First-principles data

Cd2MnS3 (P63mc) by vdW-DF-cx (remark: not the ground state) -> hole mass (harmonic mean over directions) 0.552 m_e, largest spin moment on one atom 4.636 μB
rhombohedral BrNSrZn (No. 166) by TASK (remark: doubtful) -> hole mass (harmonic mean over directions) 5.835 m_e
monoclinic Gd$_{3}$InNa$_{2}$S$_{6}$ (No. 12) by HSE06 hybrid DFT -> hole mass (harmonic mean over directions) 0.809 m_e, shear modulus (Hill average) 25.67 GPa, Young's modulus (Hill average) 64.62 GPa, largest spin moment on one atom 7.018 μB, Poisson's ratio (Hill average) 0.259, longitudinal speed of sound in a polycrystal 4.134 km/s
Li2Ag2TiSe4 (C222) by r2SCAN meta-GGA -> hole mass (harmonic mean over directions) 0.657 m_e